Computed values

When BaVF6 (P-1) is calculated with r2SCAN+U and HSE06, the highest polar LO phonon frequency is 716 cm-1.
When CB electrons in InAlN₂ (Pna2₁) is calculated with HSE06 + SOC, the maximum power factor divided by relaxation time at room temperature is 2.0 ×10¹⁰ W/(m K² s), the maximum power factor divided by relaxation time at 600 K is 5.4 ×10¹⁰ W/(m K² s) and the maximum power factor divided by relaxation time at 900 K is 9.7 ×10¹⁰ W/(m K² s).